At the r2SCAN+U level, NiCr15O24 in R3 shows a theoretical E_CBM − E_VBM in the gapped spin channel of 3.06 eV. At the r2SCAN meta-GGA level, Cs₃NaCd₂F₉ in P3̄m1, no. 164 shows a theoretical E_CBM − E_VBM in the gapped spin channel of 5.68 eV.